DFT results

Task: estimate the r²SCAN ΔSCF on r²SCAN+rVV10 geometries result for an F atom (bonded to W; one of 3 alike) of intact adsorbed WF6 on a-Al₂O₃ with F coverage of 7.2 nm⁻² (adsorbate coverage of 0.90 per nm²) (remark: not checked against measurements; one small patch, and a learned potential made the glass; the surface is metastable, as it has a lower form; a bond of the surface opens).
Answer: initial-state F 1s chemical shift referenced to W-bonded F in the free WF₆ molecule 0.07 eV

Task: estimate the LC-ωPBE-D3(BJ)/SMD//B3LYP-D4 result for aqueous-phase Si–C bond cleavage by H2O in a SiF₃-CH₃ cluster model of low-k organosilicate glass (microsolvated by 3 additional waters, in pure water, associative channel) (remark: this method missed its lab check).
Answer: free energy of activation ΔG_act (25 °C, max. rise from reactants or any prior minimum) 149.2 kJ/mol and log10 of the pseudo-first-order Eyring rate constant per bond in s⁻¹ at 25 °C in pure water -13.3